First-principles data

CdMgSSe (space group R3m, rhombohedral), +1.5% biaxial strain in the (0001) plane
functional: r2SCAN
unit-cell edge length a: 4.238 Å
lattice parameter c: 40.39 Å
density: 3.929 g/cm³
average nearest-neighbor distance: 2.526 Å
shortest bond length from Cd to its first coordination sphere: 2.572 Å
longest Cd bond length in the first coordination shell: 2.655 Å

Hf₂MoCN₂ (space group Imm2, orthorhombic)
functional: PBEsol
B0: 276 GPa